| Formula | Symmetry | Case | Method | Remark | Result |
|---|---|---|---|---|---|
| clean AlN(101̄0) slab | - | reacted SiH2I2 (split into H2ISi (on Al and N) and I (on Al)), coverage 1.08 per nm² | r2SCAN on r2SCAN+rVV10 geometries | other products may be lower | shift of the vacuum level by the adsorbate (relative to the adsorbate-free surface) 0.21 eV |
| amorphous In-Ga-Zn oxide (In:Ga:Zn = 2:1:1) | - | In atom (bonded to 7 O; 3.67 Å from the defect) at interstitial H (charge -1; as H on metal; nearest metals In at 1.8 Å, In at 1.9 Å, Zn at 2.7 Å, Zn at 3.0 Å and In at 3.2 Å) | r²SCAN | not checked against measurements; a learned potential made the glass; usually not the lowest form at this charge; without the cell's charged background, about 0.2 eV higher per unit of positive charge; with the core hole its sign may differ | initial-state In 1s binding-energy shift (relative to its element's mean in the defect-free film) -0.46 eV; initial-state In 1s binding-energy shift (relative to the same atom without the defect) -0.09 eV |
| 4H-SiC | P63mc | Cd on Si's site, 4H polytype, charge 0, spin 1, on the hexagonal site of Si, about Cs symmetry | r2SCAN on HSE06 geometries | - | net spin on all the C atoms 1.77 electrons; net spin on all the Cd atoms 0.15 electrons; net spin on all the Si atoms 0.08 electrons |
| hafnon (hafnium(IV) silicate) | - | iron substituting for hafnium (FeHf), in its lowest form at each charge | DD-r2SCAN | the supercell may bias an open shell's anisotropy; not checked against measurements | slope of the formation energy with tensile biaxial strain in the (001) plane (charge -1, Fermi level at the valence band top) 109 meV/%; slope of the formation energy with tensile strain under uniaxial stress along [100] (charge -1, Fermi level at the valence band top) 52 meV/% |
| dangling bond of N3≡Si• type near the Si₃N₄ interface with both polar faces of Al₀.₂₅Ga₀.₇₅N | - | 1.0 Å into the amorphous Si3N4 from interface 2, the N face, (000-1), of Al0.25Ga0.75N against Si3N4, total charge 0, reaction: Si-H + HF → Si-F + H2 | r2SCAN+rVV10 + transition-state theory with a kT/h prefactor | one path at one site in one model; not checked against measurements | log10 of the zero-point-corrected forward rate per second (at 125 °C) -9.9; log10 of the zero-point-corrected forward rate per second (at 400 °C) -0.3; log10 of the zero-point-corrected reverse rate per second (at 125 °C) -8.7; log10 of the zero-point-corrected reverse rate per second (at 400 °C) 0.3 |
| α-cristobalite SiO2(101) with 4.9 single silanols per nm² | - | band of the bend of OH bonded to Si (the higher in wavenumber of 2 such; one mode per cell) at the reacting site before the step In-O-H* + HfCl4 → In-O-HfCl3* + HCl (earlier: InMe3 binds at O-H and loses Me as CH4, then H2O replaces the grafted group's Me with OH, releasing CH4 (twice)), 1.6 nm² cell | GGA-PBEsol | such values missed their lab check in r2SCAN+rVV10 | harmonic wavenumber 1051 cm-1 |
| CH₃CH(CH₃)CH₃ on the (001) face of Al/Cu-terminated η2-CuAl in the b < c < a setting | - | - | rev-vdW-DF2 | this method missed its lab check | adsorption energy (negative if bound) -0.40 eV; formation energy (against CH4(g) and H2(g)) 1.50 eV |
| bare Si(001)-2×1 | - | band of the Si-H stretch of SiH3 bonded to C (the lower in wavenumber of 2 such; 2 modes per cell) at the reacting site after the step SiH4(g) → SiH3* + H* (at the two atoms of one dimer (bare Si and bare C)), 2.4 nm² cell | rev-vdW-DF2 | not checked against measurements; another conformer than in r2SCAN+rVV10; the product may have lower forms | infrared intensity (per cell, field normal to the surface) 21 km/mol |